Computed values

Task: estimate the r2SCAN+rVV10 result for the Rh(111)/Pca2_1-Hf0.5Zr0.5O2(111)/Rh(111) junction in short circuit (6 cation planes thick, ordered alloy, fcc Rh strained to fit the film, abrupt single-domain model, polarization counted from cubic fluorite, with 1/2 O added and 1/2 H added for each outermost cation at its top interface, at the bottom electrode) (remark: this method missed its lab check; includes any change in the interface's bonding).
Answer: change in the electron barrier on polarization switching (pointing away from the electrode minus toward it) -0.07 eV and effective screening length -0.009 Å

Q: What does r2SCAN+rVV10 give for a wurtzite-type Al0.75Y0.25N(0001) capacitor with Hf-terminated HfN(111) electrodes at zero bias (8 cation planes in the film, cation-ordered with zigzag chains of the minority species, lattice mismatch taken up by straining the rock-salt HfN, sharp-interface monodomain model) (remark: this method missed its lab check; includes any change in the interface's bonding)?
A: The change in the electron barrier on polarization switching (pointing away from the electrode minus toward it) is -0.50 eV and the effective screening length is -0.019 Å.

Q: What does RPBE on r2SCAN+rVV10 geometries give for a shorted capacitor of wurtzite AlN (0001) between Ru(0001) electrodes (8 cation planes thick, hcp Ru strained to fit the film, abrupt single-domain model, with 1 N added for each outermost cation at its top interface, at the bottom electrode) (remark: the same calculation in r2SCAN+rVV10 missed its lab check; includes any change in the interface's bonding)?
A: The change in the electron barrier on polarization switching (pointing away from the electrode minus toward it) is -0.11 eV.

Q: What does TASK on r2SCAN+rVV10 geometries give for a shorted capacitor of polar (Pca21) Hf0.5Zr0.5O2 (111) between Pt(111) electrodes (6 cation planes thick, ordered alloy, fcc Pt strained to fit the film, abrupt single-domain model, polarization counted from cubic fluorite, with 1/2 O removed for each outermost cation at its top interface, at the bottom electrode) (remark: the same calculation in r2SCAN+rVV10 missed its lab check; an electrode reconstructed; includes any change in the interface's bonding)?
A: The change in the electron barrier on polarization switching (pointing away from the electrode minus toward it) is 0.08 eV.

Q: What does PBEsol on r2SCAN+rVV10 geometries give for a shorted FeCAP made of (001)-oriented Pca21 ZrO2 and Mo(110) electrodes (8 cation planes thick, bcc Mo strained to fit the film, abrupt single-domain model, polarization counted from cubic fluorite, with 1/2 O removed for each outermost cation at its top interface, at the bottom electrode) (remark: the same calculation in r2SCAN+rVV10 missed its lab check; includes any change in the interface's bonding)?
A: The change in the electron barrier on polarization switching (pointing away from the electrode minus toward it) is -0.02 eV.

Q: What does PBEsol with a finer k-mesh on r2SCAN+rVV10 geometries give for a shorted capacitor of wurtzite Al0.67Sc0.33N (0001) on Pt(111) and under Ti(0001) (8 cation planes thick, ordered alloy with zigzag chains of the rarer cation, fcc Pt and hcp Ti strained to fit the film, single domain, at the bottom electrode) (remark: the same calculation in r2SCAN+rVV10 missed its lab check; an electrode reconstructed; an interface reacted; includes any change in the interface's bonding)?
A: The change in the electron barrier on polarization switching (pointing away from the electrode minus toward it) is -0.75 eV.

Q: What does RPBE on r2SCAN+rVV10 geometries give for a shorted capacitor of polar (Pca21) Hf0.5Zr0.5O2 (001) between Mo(110) electrodes (8 cation planes thick, ordered alloy, bcc Mo strained to fit the film, abrupt single-domain model, polarization counted from cubic fluorite, with 1/2 N added for each outermost cation at its top interface, at the bottom electrode) (remark: the same calculation in r2SCAN+rVV10 missed its lab check; includes any change in the interface's bonding)?
A: The change in the electron barrier on polarization switching (pointing away from the electrode minus toward it) is -0.04 eV.

Q: What does LDA on r2SCAN+rVV10 geometries give for a short-circuited metal/ferroelectric/metal stack of wurtzite Al0.67Sc0.33N (0001) on Pt(111), topped by Au(111) (8 cation planes thick, ordered alloy with zigzag chains of the rarer cation, fcc Pt and fcc Au strained to fit the film, abrupt single-domain model, at the top electrode) (remark: the same calculation in r2SCAN+rVV10 missed its lab check; includes any change in the interface's bonding)?
A: The change in the electron barrier on polarization switching (pointing away from the electrode minus toward it) is 0.77 eV.

Task: estimate the r2SCAN+rVV10 result for a wurtzite-type Ga0.67Sc0.33N(0001) capacitor with N-terminated VN(111) electrodes at zero bias (8 cation planes in the film, cation-ordered with zigzag chains of the minority species, lattice mismatch taken up by straining the rock-salt VN, sharp-interface monodomain model) (remark: this method missed its lab check; an electrode reconstructed; includes any change in the interface's bonding).
Answer: change in the electron barrier on polarization switching (pointing away from the electrode minus toward it) 0.36 eV and effective screening length 0.014 Å

Q: What does PBEsol on r2SCAN+rVV10 geometries give for (0001)-oriented wurtzite-type ZnO between Hf(0001) electrodes at zero bias (8 cation layers, hexagonal close-packed Hf strained to fit the film, single ferroelectric domain) (remark: the same calculation in r2SCAN+rVV10 missed its lab check; an interface reacted; sensitive to the k-mesh; a band edge is near the Fermi level in r2SCAN+rVV10, so carriers may spill into the film; includes any change in the interface's bonding)?
A: The change in the electron barrier on polarization switching (pointing away from the electrode minus toward it) is -0.22 eV.

Task: estimate the r2SCAN+rVV10 result for a wurtzite Al0.86B0.14N(0001) thin-film capacitor with its top and bottom W(111) electrodes shorted together (8-cation-layer monodomain film, minority cations ordered in zigzag chains, sharp interfaces, bcc W electrodes strained to the film lattice) (remark: this method missed its lab check; includes any change in the interface's bonding).
Answer: change in the electron barrier on polarization switching (pointing away from the electrode minus toward it) 0.74 eV and effective screening length 0.024 Å

Q: What does PBEsol with a finer k-mesh on r2SCAN+rVV10 geometries give for a short-circuited capacitor of wurtzite Al0.67Sc0.33N (0001) between a Mo(110) bottom electrode and an Al(111) top electrode (8 cation planes thick, ordered alloy with zigzag chains of the rarer cation, bcc Mo and fcc Al strained to fit the film, abrupt single-domain model, at the bottom electrode) (remark: the same calculation in r2SCAN+rVV10 missed its lab check; an electrode reconstructed; includes any change in the interface's bonding)?
A: The change in the electron barrier on polarization switching (pointing away from the electrode minus toward it) is -0.41 eV.

Task: estimate the LDA on r2SCAN+rVV10 geometries result for a wurtzite AlN(0001) thin-film capacitor with its top and bottom Pt(111) electrodes shorted together (8 cation planes thick, fcc Pt strained to fit the film, single domain, with 1/3 F added for each outermost cation at its top interface, at the top electrode) (remark: the same calculation in r2SCAN+rVV10 missed its lab check; an electrode reconstructed; an interface reacted; includes any change in the interface's bonding).
Answer: change in the electron barrier on polarization switching (pointing away from the electrode minus toward it) 0.19 eV

Task: estimate the RPBE on r2SCAN+rVV10 geometries result for a shorted MFM stack of RhAl(110)/o-ZrO2(001) (Pca21)/RhAl(110) (monodomain ferroelectric 8 cation layers thick, CsCl-phase RhAl strained to be commensurate with it, sharp interfaces, zero of polarization at cubic fluorite) (remark: the same calculation in r2SCAN+rVV10 missed its lab check; includes any change in the interface's bonding).
Answer: change in the electron barrier on polarization switching (pointing away from the electrode minus toward it) -0.50 eV

Task: estimate the TASK on r2SCAN+rVV10 geometries result for a shorted capacitor of tetragonal (P4mm) PbZr0.5Ti0.5O3 (001) between Pt(001) electrodes (16 cation planes thick, ending in (Zr,Ti)O2 below and PbO above, ordered alloy, fcc Pt strained to fit the film, abrupt single-domain model, at the top electrode) (remark: the same calculation in r2SCAN+rVV10 missed its lab check; includes any change in the interface's bonding).
Answer: change in the electron barrier on polarization switching (pointing away from the electrode minus toward it) 0.93 eV

Task: estimate the LDA on r2SCAN+rVV10 geometries result for a wurtzite-type Zn0.67Mg0.33O(0001) capacitor with N-terminated VN(111) electrodes at zero bias (8 cation planes in the film, cation-ordered with zigzag chains of the minority species, lattice mismatch taken up by straining the rock-salt VN, sharp-interface monodomain model) (remark: the same calculation in r2SCAN+rVV10 missed its lab check; an electrode reconstructed; a band edge may be pinned at the Fermi level; includes any change in the interface's bonding).
Answer: change in the electron barrier on polarization switching (pointing away from the electrode minus toward it) -0.37 eV

Task: estimate the RPBE on r2SCAN+rVV10 geometries result for a shorted capacitor of polar (Pca21) Hf0.5Zr0.5O2 (001) between O-ended IrO2(100) electrodes (8 cation planes thick, ordered alloy, rutile IrO2 strained to fit the film, abrupt single-domain model, polarization counted from cubic fluorite, with 1 O added for each outermost cation at its top interface, at the bottom electrode) (remark: the same calculation in r2SCAN+rVV10 missed its lab check; carriers spilled into the film in r2SCAN+rVV10, so barriers and fields reflect a pinned band edge, not the interface; includes any change in the interface's bonding).
Answer: change in the electron barrier on polarization switching (pointing away from the electrode minus toward it) 1.77 eV

Q: What does PBEsol with a finer k-mesh on r2SCAN+rVV10 geometries give for a wurtzite-type Zn0.67Mg0.33O(0001) capacitor with Zr-terminated ZrN(111) electrodes at zero bias (monodomain film with 8 cation planes, chemically ordered with the minority cation in zigzag chains, lattice mismatch taken up by straining the rocksalt ZrN) (remark: the same calculation in r2SCAN+rVV10 missed its lab check; an interface reacted; carriers spilled into the film in r2SCAN+rVV10, so barriers and fields reflect a pinned band edge, not the interface; includes any change in the interface's bonding)?
A: The change in the electron barrier on polarization switching (pointing away from the electrode minus toward it) is 0.64 eV.

Q: What does TASK on r2SCAN+rVV10 geometries give for the TiC/o-ZrO2/TiC stack in short circuit ((001)-oriented Pca2_1 film, Ti-terminated (111) electrodes) (film thickness 8 cation planes, misfit strain taken up by rock-salt TiC, sharp interfaces, no domain walls, P measured from cubic fluorite) (remark: the same calculation in r2SCAN+rVV10 missed its lab check; includes any change in the interface's bonding)?
A: The change in the electron barrier on polarization switching (pointing away from the electrode minus toward it) is 0.16 eV.

Q: What does LDA on r2SCAN+rVV10 geometries give for a shorted capacitor of polar (Pca21) Hf0.5Zr0.5O2 (001) between Ti-ended TiN(111) electrodes (8 cation planes thick, ordered alloy, rock-salt TiN strained to fit the film, abrupt single-domain model, polarization counted from cubic fluorite, with Hf in place of all the outermost cations at its top interface, at the top electrode) (remark: the same calculation in r2SCAN+rVV10 missed its lab check; includes any change in the interface's bonding)?
A: The change in the electron barrier on polarization switching (pointing away from the electrode minus toward it) is -0.18 eV.

Task: estimate the RPBE on r2SCAN+rVV10 geometries result for ferroelectric t-PbZr0.5Ti0.5O3(001) (P4mm) between (001)-oriented silver plates with no voltage across them (16 cation planes thick, ending in (Zr,Ti)O2 below and PbO above, ordered alloy, fcc Ag strained to fit the film, single domain, at the bottom electrode) (remark: the same calculation in r2SCAN+rVV10 missed its lab check; sensitive to the k-mesh; an interface reacted; a band edge may be pinned at the Fermi level; includes any change in the interface's bonding).
Answer: change in the electron barrier on polarization switching (pointing away from the electrode minus toward it) 1.60 eV

Task: estimate the RPBE on r2SCAN+rVV10 geometries result for a shorted FeCAP made of (001)-oriented Pca21 ZrO2 and W(110) electrodes (8 cation planes thick, bcc W strained to fit the film, abrupt single-domain model, polarization counted from cubic fluorite, with 1 O removed for each outermost cation at its top interface, at the top electrode) (remark: the same calculation in r2SCAN+rVV10 missed its lab check; includes any change in the interface's bonding).
Answer: change in the electron barrier on polarization switching (pointing away from the electrode minus toward it) 0.70 eV

Q: What does PBEsol with a finer k-mesh on r2SCAN+rVV10 geometries give for a wurtzite Al0.67Sc0.33N(0001) thin-film capacitor with its top and bottom Mo(110) electrodes shorted together (8 cation planes thick, ordered alloy with zigzag chains of the rarer cation, bcc Mo strained to fit the film, abrupt single-domain model, with Nb in place of the metal of the electrode's first plane at its top interface, at the top electrode) (remark: the same calculation in r2SCAN+rVV10 missed its lab check; includes any change in the interface's bonding)?
A: The change in the electron barrier on polarization switching (pointing away from the electrode minus toward it) is -0.62 eV.

Task: estimate the spin-polarized r2SCAN+rVV10 on geometries relaxed without spin result for a shorted capacitor of polar (Pca21) Hf0.5Zr0.5O2 (001) on Ti-ended TiN(111) and under Au(111) (8 cation planes thick, ordered alloy, rock-salt TiN and fcc Au strained to fit the film, abrupt single-domain model, polarization counted from cubic fluorite, at the bottom electrode) (remark: the same calculation in r2SCAN+rVV10 missed its lab check; an electrode reconstructed; includes any change in the interface's bonding).
Answer: change in the electron barrier on polarization switching (pointing away from the electrode minus toward it) 0.92 eV

Task: estimate the RPBE on r2SCAN+rVV10 geometries result for a shorted FeCAP made of (001)-oriented Pca21 Hf0.5Zr0.5O2 and W(110) electrodes (8 cation planes thick, ordered alloy, bcc W strained to fit the film, abrupt single-domain model, polarization counted from cubic fluorite, with Nb in place of all the outermost cations and 1/2 O added for each outermost cation at its top interface, at the top electrode) (remark: the same calculation in r2SCAN+rVV10 missed its lab check; includes any change in the interface's bonding).
Answer: change in the electron barrier on polarization switching (pointing away from the electrode minus toward it) 0.07 eV

Q: What does LDA on r2SCAN+rVV10 geometries give for a shorted MFM stack of RuAl(110)/o-Hf0.5Zr0.5O2(001) (Pca21)/RuAl(110) (8 cation planes thick, ordered alloy, CsCl-type RuAl strained to fit the film, abrupt single-domain model, polarization counted from cubic fluorite, with 1/2 O added and 1/2 H added for each outermost cation at its top interface, at the top electrode) (remark: the same calculation in r2SCAN+rVV10 missed its lab check; includes any change in the interface's bonding)?
A: The change in the electron barrier on polarization switching (pointing away from the electrode minus toward it) is -0.25 eV.

Task: estimate the PBEsol with a finer k-mesh on r2SCAN+rVV10 geometries result for the ZrB2/o-HfO2/ZrB2 stack in short circuit ((001)-oriented Pca2_1 film, B-terminated (0001) electrodes) (monodomain ferroelectric 8 cation layers thick, AlB2-phase ZrB2 strained to be commensurate with it, sharp interfaces, zero of polarization at cubic fluorite) (remark: the same calculation in r2SCAN+rVV10 missed its lab check; includes any change in the interface's bonding).
Answer: change in the electron barrier on polarization switching (pointing away from the electrode minus toward it) -1.08 eV